Simulation summary

Formula  Symmetry  Case  Theory  Remark  Isotropic component of the boron-11 hyperfine interaction [MHz]  ¹¹B anisotropic hyperfine constant b (A∥ = a + 2b) [MHz]
h-boron nitride  #194  Al_B-Be_B complex, at the measured lattice, charge 0, spin 1/2, about C1 symmetry, nucleus: B with 3 N at 1.41 to 1.44 Å, 1.41 Å from the atom with the most spin  r²SCAN on HSE06 geometries  in a test radical the isotropic part was over 25% off the all-electron value  -26.7  3.18